First-principles data

| compound | method | remark | activation energy of the solute's diffusion [eV] |
|---|---|---|---|
| Sb solute in Cu under −1.5 GPa at T = 350 °C | PBEsol energies in the five-frequency model | positive pressure is hydrostatic tension | 1.80 |
| Sb solute in Ag under −1.5 GPa at T = 410 °C | PBEsol energies in the five-frequency model | positive pressure is hydrostatic tension | 1.71 |